DFT results

When the (110) surface of ScPd2Ga [Fm-3m] (15.6 Å film) is calculated with DFT (r2SCAN), the mean nearest-neighbor separation is 2.696 Å, the vertical distance between the film's topmost and bottommost nuclei is 13.57 Å and the smallest interatomic separation is 2.623 Å.
We ran hybrid DFT (HSE06) on Si on the As site (site 1 of 4) in ordered Ga0.875Al0.125As [Cmm2] (1 of 16 replaced) and found that its calculated widest gap in the density of states around EF is 1.435 eV and its calculated E_gap (HOMO-LUMO) is 0.000 eV.
When Ga1 Sc1 Y1 [Pnma] is calculated with hybrid DFT (HSE06), the calculated electronic band gap is 0.00 eV.
When Sr substituting for La (15-fold site) in La3Cu [Pnma] (1 in 24) is calculated with r²SCAN+SOC (remark: doubtful: it includes the strain energy of another functional's geometry), the substitution energy E_sub is 0.37 eV.